PBEsol predicts that triclinic Pt5Sn [P-1] has a mean density of states in a window of roughly ±0.4 eV centred on E_F of 0.795 states/eV per atom. r2SCAN gives Ti3InC2 MAX phase a mean density of states in a window of roughly ±0.4 eV centred on E_F of 0.304 states/eV per atom. LDA predicts that Ta2NbRu6Pt3 [C2/m] has a mean density of states in a window of roughly ±0.4 eV centred on E_F of 0.749 states/eV per atom. PBEsol gives triclinic InAu2Sb [P1] a mean density of states in a window of roughly ±0.4 eV centred on E_F of 0.388 states/eV per atom. r2SCAN predicts that tetragonal LaAgMg4In [P4/mmm] has a mean density of states in a window of roughly ±0.4 eV centred on E_F of 0.479 states/eV per atom and a frequency of the highest optical mode at Γ in the computed cell of 242.1 cm^-1. LDA gives rhombohedral Mo3As2P [R32] a mean density of states in a window of roughly ±0.4 eV centred on E_F of 0.445 states/eV per atom and a ΔE_mix vs. P-6m2 MoP and P-6m2 MoAs of 16.23 meV per atom. HSE06 predicts that monoclinic silver indium ditelluride [C2/m] has a mean density of states in a window of roughly ±0.4 eV centred on E_F of 0.346 states/eV per atom. optB88-vdW gives Ag3SbO4 [P-43n] (-1% uniaxial strain along [110]) a mean density of states in a window of roughly ±0.4 eV centred on E_F of 0.413 states/eV per atom. PBEsol predicts that orthorhombic WMo2Ru2 [Fmm2] has a mean density of states in a window of roughly ±0.4 eV centred on E_F of 0.964 states/eV per atom and a frequency of the highest optical mode at Γ in the computed cell of 259.6 cm^-1. r2SCAN predicts that monoclinic La3Bi6SbAs2 [C2/m] (under biaxial strain of -0.5% in the (010) plane) has a mean density of states in a window of roughly ±0.4 eV centred on E_F of 0.538 states/eV per atom, an energy relative to the unstrained structure of 0.520 meV per atom and a half-trace of the in-plane stress tensor (compression negative) of -0.572 GPa. HSE06 gives tetragonal Ti2V2NiZn [I-4m2] a mean density of states in a window of roughly ±0.4 eV centred on E_F of 0.682 states/eV per atom. HSE06 gives triclinic In6N2P2SbAs [P1] a mean density of states in a window of roughly ±0.4 eV centred on E_F of 0.036 states/eV per atom. HISS predicts that monoclinic Ag2Sb2O7 [C2/m] has a mean density of states in a window of roughly ±0.4 eV centred on E_F of 0.208 states/eV per atom. r2SCAN gives orthorhombic Ti3In [Fmmm] (remark: doubtful: the average over energy may be far from the value at the Fermi level itself, and can even change the other way) a mean density of states in a window of roughly ±0.4 eV centred on E_F of 1.013 states/eV per atom. LDA gives cubic MgScAg4 [F-43m] a mean density of states in a window of roughly ±0.4 eV centred on E_F of 0.568 states/eV per atom. rVV10 predicts that monoclinic Hf2SnPtSe8 [P2/m] (+1.2% [100] uniaxial strain) has a mean density of states in a window of roughly ±0.4 eV centred on E_F of 0.284 states/eV per atom, an energy relative to the unstrained structure of 0.738 meV per atom and an axial stress under uniaxial loading (tensile positive) of 0.826 GPa.